{"compound": "Fe₂Co₂PtNi", "space_group": "P4mm", "method": "SevenNet-0 (machine-learned potential)", "energy of formation [eV per atom]": 0.02}
{"compound": "SnGeSe₄", "space_group": "Cmmm", "method": "DFT-PBE", "energy of formation [eV per atom]": -0.02}
{"compound": "MoWO6", "space_group": "P4/mmm", "method": "DFT (r2SCAN)", "energy of formation [eV per atom]": -2.11}
{"compound": "Fe₄Co", "space_group": "Fmmm", "method": "MACE-MPA-0 (machine-learned potential)", "energy of formation [eV per atom]": -0.01}